When CoNi3Ag4 (space group R3m) is calculated with PBEsol, the volume is 13.6 Å³/atom.
We ran r2SCAN+rVV10 on Mn3Co2IrSi6 (space group C2/m) and found that its density of states within about 0.4 eV of the Fermi level is 0.289 states/eV per atom.
We ran SevenNet-0 (machine-learned potential) on BaBiSbO6 (space group P312) and found that its elastic constant C44 is 28.46 GPa, its Poisson's ratio (Hill average) is 0.304, its longitudinal speed of sound in a polycrystal is 4.212 km/s, its transverse speed of sound in a polycrystal is 2.235 km/s and its elastic Debye temperature is 287.7 K.
When Ca2Ir4GaSi3 (space group P-4m2) is calculated with SevenNet-l3i5 (machine-learned potential), the shear modulus (Hill average) is 36.94 GPa, the Young's modulus (Hill average) is 102.9 GPa, the elastic constant C11 is 209.1 GPa, the elastic constant C12 is 131.7 GPa, the elastic constant C13 is 137.4 GPa and the elastic constant C33 is 210.4 GPa.